Computed values

With r2SCAN meta-GGA, we obtain for CsNb2HO5 (I41md, #109) a mass density of 4.64 g/cc, an energy above the convex hull of competing phases of 43 meV atom⁻¹ and a cohesive energy E_c of 5.77 eV atom⁻¹.